Formula & Space group & System & Theory & Remark & Result \\
\hline
Ag2ZnCl4 & I-4 & Au substituting for Zn, 1 in 5 & HSE & doubtful: it includes the strain energy of another functional's geometry & energy of substitution 4.2 eV \\
Cu7 Ge1 & Fm$\bar{3}$m & point defect $\mathrm{Ge_{Cu}}^{0}$ (next to 12 Cu), 32-atom cell & HSE & - & electronic density of states near the Fermi level (within about 0.4 eV) 0.218 states/eV per atom \\